Simulation summary

transition-state theory on rev-vdW-DF2//r²SCAN+rVV10 run on Ru(0001) (clean surface), reaction [C8H17S]* + Ru(tmm)(CO)3 → [C8H17S]Ru(tmm)(CO)2* + CO (Ru(tmm)(CO)3 = tricarbonyl(trimethylenemethane)ruthenium) at a full inhibitor layer of 1-octanethiol (bound by OctSH → C8H17S* + ½ H2; 5.7 per nm²), A = 1.57 nm², P = 10 Pa (remark: not checked against measurements; from a constrained structure, not a true saddle; the final products' energy is unknown; with estimated vibrations) finished: log10 of the site-normalized net reaction rate in s⁻¹ at 150 °C, with competing channels neglected = -43.0, log10 of the site-normalized net reaction rate in s⁻¹ at 250 °C, with competing channels neglected = -35.1, log10 of the site-normalized net reaction rate in s⁻¹ at 350 °C, with competing channels neglected = -29.6
transition-state theory on ωB97M-V//r²SCAN+rVV10 run on non-crystalline Si3N4 with 4.3 surface NH2 and 4.3 surface NH per square nanometer, reaction N-H* + Hf(NMe2)4 → N-Hf(NMe2)3* + HNMe2 (Hf(NMe2)4 = tetrakis(dimethylamido)hafnium) at a full inhibitor layer of octylphosphonic acid (bound by OctPO3H2 + NH2* → PC8H18O3* + NH3; 4.3 per nm²), A = 1.16 nm², P = 10 Pa (remark: not checked against measurements; from a constrained structure, not a true saddle; its edge-sharing tetrahedra may be unusually reactive; one patch of a glass that a learned potential made; other bonds change too; the final products' energy is unknown; the slab has a lower form; with estimated vibrations) finished: log10 of the site-normalized net reaction rate in s⁻¹ at 150 °C, with competing channels neglected = -144.2, log10 of the site-normalized net reaction rate in s⁻¹ at 250 °C, with competing channels neglected = -117.9, log10 of the site-normalized net reaction rate in s⁻¹ at 350 °C, with competing channels neglected = -100.1
transition-state theory on optB88-vdW//r²SCAN+rVV10 run on W(110) with a (2×1) overlayer of 0.5 ML O in threefold hollow sites, reaction [C4H9S]* + Ru(EtCp)2 → EtCp* + [C4H9S]Ru(EtCp) (Ru(EtCp)2 = bis(ethylcyclopentadienyl)ruthenium) at a full inhibitor layer of butanethiol (bound by BuSH → C4H9S* + ½ H2; 5.3 per nm²), A = 1.70 nm², P = 10 Pa (remark: not checked against measurements; an inhibitor lifts off the surface, over an unknown barrier; from a constrained structure, not a true saddle; the final products' energy is unknown; with estimated vibrations) finished: log10 of the site-normalized net reaction rate in s⁻¹ at 150 °C, with competing channels neglected = -63.8, log10 of the site-normalized net reaction rate in s⁻¹ at 250 °C, with competing channels neglected = -51.8, log10 of the site-normalized net reaction rate in s⁻¹ at 350 °C, with competing channels neglected = -43.6
transition-state theory on ωB97M-V//r²SCAN+rVV10 run on a-HfO2 slab with 6.7 surface OH per nm², reaction [C2H4S2]H* + HfCl4 → [C2H4S2]HfCl3* + HCl at a full inhibitor layer of 1,2-ethanedithiol (bound by ethanedithiol + OH* → C2H5S2* + H2O; 3.3 per nm²), less one molecule per cell,, A = 1.19 nm², P = 10 Pa (remark: not checked against measurements; one patch of a glass that a learned potential made; with estimated vibrations) finished: log10 of the site-normalized net reaction rate in s⁻¹ at 150 °C, with competing channels neglected = -3.2, log10 of the site-normalized net reaction rate in s⁻¹ at 250 °C, with competing channels neglected = 0.0, log10 of the site-normalized net reaction rate in s⁻¹ at 350 °C, with competing channels neglected = 1.2
transition-state theory on rev-vdW-DF2//r²SCAN+rVV10 run on Cu(111) (clean surface), reaction [C3H2N2]H* + HfCl4 → [C3H2N2]HfCl3* + HCl at a full inhibitor layer of imidazole (bound by imidazole → C3H3N2* + ½ H2; 6.1 per nm²), A = 1.48 nm², P = 10 Pa (remark: not checked against measurements; with estimated vibrations) finished: log10 of the site-normalized net reaction rate in s⁻¹ at 150 °C, with competing channels neglected = -22.6, log10 of the site-normalized net reaction rate in s⁻¹ at 250 °C, with competing channels neglected = -18.3, log10 of the site-normalized net reaction rate in s⁻¹ at 350 °C, with competing channels neglected = -15.3
transition-state theory on r²SCAN+rVV10 run on Si0.5Ge0.5(100)-(2×1):H (1 H per dimer atom), reaction Ge-H* + SiH3Cl → Ge-SiH3* + HCl, A = 1.22 nm², P = 10 Pa (remark: this method missed its lab check on sticking probabilities; one random arrangement of the alloy; with estimated vibrations) finished: log10 of the site-normalized net reaction rate in s⁻¹ at 150 °C, with competing channels neglected = -15.8, log10 of the site-normalized net reaction rate in s⁻¹ at 250 °C, with competing channels neglected = -12.5, log10 of the site-normalized net reaction rate in s⁻¹ at 350 °C, with competing channels neglected = -10.1, log10 of the site-normalized net reaction rate in s⁻¹ at 450 °C, with competing channels neglected = -8.4
transition-state theory on HSE06-D3(BJ)//r²SCAN+rVV10 run on a-SiO2 slab with 4.1 surface OH per nm², reaction [C6H5O]* + MoO2Cl2 → Cl* + [C6H5O]MoO2Cl at a full inhibitor layer of phenol (bound by phenol + OH* → C6H5O* + H2O; 4.1 per nm²), less one molecule per cell,, A = 1.45 nm², P = 10 Pa (remark: not checked against measurements; one patch of a glass that a learned potential made; the slab has a lower form; with estimated vibrations) finished: log10 of the site-normalized net reaction rate in s⁻¹ at 250 °C, with competing channels neglected = -13.9, log10 of the site-normalized net reaction rate in s⁻¹ at 400 °C, with competing channels neglected = -11.0, log10 of the site-normalized net reaction rate in s⁻¹ at 550 °C, with competing channels neglected = -9.1
transition-state theory on rev-vdW-DF2//r²SCAN+rVV10 run on bare Mo(110), reaction MoCl5 → MoCl4* + Cl* at a full inhibitor layer of phenylphosphonic acid (bound by PhPO3H2 → PC6H6O3* + ½ H2; 2.0 per nm²), less one molecule per cell,, 1.54 nm² cell, gas at 10 Pa (remark: not checked against measurements; its electronic state is in doubt; the product can fall back, so it assumes a further step that takes 1 s; with estimated vibrations) finished: log10 of the site-normalized net reaction rate in s⁻¹ at 250 °C, with competing channels neglected = -0.7, log10 of the site-normalized net reaction rate in s⁻¹ at 400 °C, with competing channels neglected = -0.5, log10 of the site-normalized net reaction rate in s⁻¹ at 550 °C, with competing channels neglected = -0.4
transition-state theory on optB88-vdW//r²SCAN+rVV10 run on Si(110) at 1 ML H coverage (one H on every top-layer Si), reaction Ru(dmbd)(CO)3 → Ru(dmbd)(CO)2* + CO (Ru(dmbd)(CO)3 = tricarbonyl(2,3-dimethylbutadiene)ruthenium), A = 1.25 nm², P = 10 Pa (remark: r2SCAN+rVV10 missed its lab check on sticking probabilities) finished: log10 of the site-normalized net reaction rate in s⁻¹ at 150 °C, with competing channels neglected = -11.8, log10 of the site-normalized net reaction rate in s⁻¹ at 250 °C, with competing channels neglected = -9.6, log10 of the site-normalized net reaction rate in s⁻¹ at 350 °C, with competing channels neglected = -8.2, log10 of the site-normalized net reaction rate in s⁻¹ at 450 °C, with competing channels neglected = -7.1
transition-state theory on optB88-vdW//r²SCAN+rVV10 run on Co native oxide surface model: wurtzite CoO(0001), 5.7 OH/nm², all bridging, reaction [C2H5O]* + Hf(NMe2)4 → NMe2* + [C2H5O]Hf(NMe2)3 (Hf(NMe2)4 = tetrakis(dimethylamido)hafnium) at a full inhibitor layer of ethanol (bound by EtOH + OH* → C2H5O* + H2O; 5.7 per nm²), A = 1.40 nm², P = 10 Pa (remark: not checked against measurements; an unconfirmed saddle; other bonds change too; this method nearly closes the oxide's gap; with estimated vibrations) finished: log10 of the site-normalized net reaction rate in s⁻¹ at 150 °C, with competing channels neglected = -21.2, log10 of the site-normalized net reaction rate in s⁻¹ at 250 °C, with competing channels neglected = -18.2, log10 of the site-normalized net reaction rate in s⁻¹ at 350 °C, with competing channels neglected = -16.1
transition-state theory on r²SCAN+rVV10 run on OH-terminated a-MoO3 (4.1 OH/nm²) as a model for molybdenum native oxide, reaction O-H* + Ru(tmm)(CO)3 → O-Ru(CO)3(tmm·H)* (Ru(tmm)(CO)3 = tricarbonyl(trimethylenemethane)ruthenium) at a full inhibitor layer of pyridine (bound by pyridine → C5H4N* + H*; 2.0 per nm²), A = 1.46 nm², P = 10 Pa (remark: not checked against measurements; a structure isn't fully relaxed; from a constrained structure, not a true saddle; its electronic state is in doubt; one patch of a glass that a learned potential made; the product can fall back, so it assumes a further step that takes 1 s; with estimated vibrations) finished: log10 of the site-normalized net reaction rate in s⁻¹ at 150 °C, with competing channels neglected = -4.9, log10 of the site-normalized net reaction rate in s⁻¹ at 250 °C, with competing channels neglected = -6.6, log10 of the site-normalized net reaction rate in s⁻¹ at 350 °C, with competing channels neglected = -7.6
transition-state theory on ωB97M-V//r²SCAN+rVV10 run on hydroxylated monoclinic ZrO2(-111), with 4.5 bridging OH per nm², reaction O-H* + Ru(C6H6)(chd) → O-Ru(chd)(C6H6·H)* (Ru(C6H6)(chd) = (benzene)(1,3-cyclohexadiene)ruthenium), 1.33 nm² cell, gas at 10 Pa (remark: r2SCAN+rVV10 missed its lab check on sticking probabilities; a higher saddle may lie on the way; a lower path may exist; the product can fall back, so it assumes a further step that takes 1 s; with estimated vibrations) finished: log10 of the site-normalized net reaction rate in s⁻¹ at 150 °C, with competing channels neglected = -22.4, log10 of the site-normalized net reaction rate in s⁻¹ at 250 °C, with competing channels neglected = -20.0, log10 of the site-normalized net reaction rate in s⁻¹ at 350 °C, with competing channels neglected = -19.2, log10 of the site-normalized net reaction rate in s⁻¹ at 450 °C, with competing channels neglected = -18.6